Simulation summary

fluorinated (-111) surface of monoclinic ZrO2 with 18.0 F atoms per nm², reaction Zr* + 4 F* + 2 CH3COOH(g) → Zr vacancy + ZrF2(CH3COO)2(g) + 2 HF(g) at a top Zr atom (originally bonded to 6 F; already out on the surface, 6.4 Å from its lattice site), with surface reconstruction, 1.33 nm² surface cell / RPBE//r2SCAN+rVV10 (remark: r2SCAN+rVV10 missed its lab check on which materials etch; the surface has many rebuilt forms, and lower ones may exist; the surface is metastable, as it has a lower form) / overall energy of reaction per atom etched: 1.59 eV